Within r²SCAN, holmium osmium silicide (HoOs2Si2) (I4/mmm, No. 139) is found to have a nearest neighbours (Os–Si) of 2.38 Å and a nearest neighbours (Ho–Os) of 3.17 Å. zinc sulfate (ZnSO4) (Cmcm, No. 63) was studied in r²SCAN, where its electron mass (along a) equals 0.39 m_e, its electron mass (along b) equals 0.45 m_e and its electron mass (along c) equals 0.50 m_e. CaCu3Co4O12 (Im-3) was studied in r²SCAN+U, where its shear modulus equals 119 GPa, its Young's modulus equals 301 GPa, its Poisson ratio equals 0.27, its density equals 6.14 g/cm³, its hydrostatic bulk modulus equals 214 GPa and its universal anisotropy index equals 0.01. Within r²SCAN, the Ba-Pt-Ga compound BaPt2Ga2 (P21/c, No. 14) is found to have an elastic constant (C46) of 0.7 GPa. C5H4N2O5Sr (P21/c, No. 14) was studied in r²SCAN+rVV10, where its electron density of states mass equals 6.2 m_e, its effective density of conduction states at 300 K equals 3.9e+20 per cm³, its distance to the next conduction band equals 0.00 eV, its hole mass equals 9.3 m_e, its hole density of states mass equals 6.4 m_e and its effective density of valence states at 300 K equals 4.1e+20 per cm³. La3GeP (Pmmn, No. 59) was studied in r²SCAN+rVV10, where its electrons per atom (filled shells, La 5d) equals 2.1, its band centre from the Fermi level (filled shells, La 5d) equals -1.98 eV, its electrons per atom (filled shells, La 4f) equals 0.1, its band centre from the Fermi level (filled shells, La 4f) equals -1.66 eV, its electrons per atom (filled shells, Ge 4s) equals 1.4 and its band centre from the Fermi level (filled shells, Ge 4s) equals -7.73 eV. Sm2Rh3Ge (R-3m) was studied in r²SCAN, where its shear modulus equals 49.7 GPa, its Young's modulus equals 134 GPa, its Poisson ratio equals 0.34, its density equals 10.4 g/cm³, its hydrostatic bulk modulus equals 143 GPa and its universal anisotropy index equals 1.5. strontium copper antimonide (SrCuSb) (P63/mmc, No. 194) was studied in r²SCAN+rVV10, where its formation energy equals -0.8 eV/atom.